compound	case	theory	remark	result
free-standing (111) slab of nonpolar orthorhombic (Pbcn) ZrO₂ with 5 cation layers	indexed on a 5.0 × 5.6 × 5.2 Å cell, with 2 H2O taken up on each face per 48 Å² cell	LDA on r2SCAN+rVV10 geometries	the same calculation in r2SCAN+rVV10 missed its lab check; the Pbcn crystal isn't quite a minimum; it may have no barrier to the lower form; only metastable	γ_surf (mean of both faces, relative to the crystal and free H2O at 0 K) 0.1 J/m²; energy of adsorption on the initially bare film, per H₂O (negative when energetically favoured) -2.032 eV
freestanding HfO₂ membrane with (001) faces and 6 cation layers, derived from the polar oIII polymorph (Pca2_1)	polar axis c, with 4 H2O taken up on each face and 1 × (H⁺ taken off on the positive face and H⁺ added on the negative face) per 26 Å² cell	one-shot HSE06 on r2SCAN+rVV10 orbitals and geometries	not checked against measurements	γ_surf (mean of both faces, relative to the crystal and free H2O at 0 K) -0.7 J/m²; total energy referenced to the bulk monoclinic (P21/c) crystal and isolated H₂O molecules at T = 0 K -124.5 meV per cation; bulk energy of the parent phase with respect to monoclinic P21/c bulk 71.9 meV per cation
a free-standing (100) film of 6 cation layers cut from polar orthorhombic (Pca21) Hf0.5Zr0.5O2	polar axis c, Hf and Zr in alternate planes, with 2 × (O replaced by 2 F) on each face per 26 Å² cell	r2SCAN on r2SCAN+rVV10 geometries	not checked against measurements	γ_surf (mean of both faces, relative to the crystal and free HF and H2O at 0 K) -1.2 J/m²; energy with respect to the bulk monoclinic (P21/c) phase and isolated HF and H₂O molecules at 0 K -273.5 meV per cation; bulk energy of the parent phase with respect to monoclinic P21/c bulk 54.6 meV per cation; reaction energy relative to the bare film per O replaced by 2 F, consuming HF and releasing H₂O (negative if favorable) -2.259 eV; vacuum level (VL) offset of the +P face with respect to the −P face -0.11 eV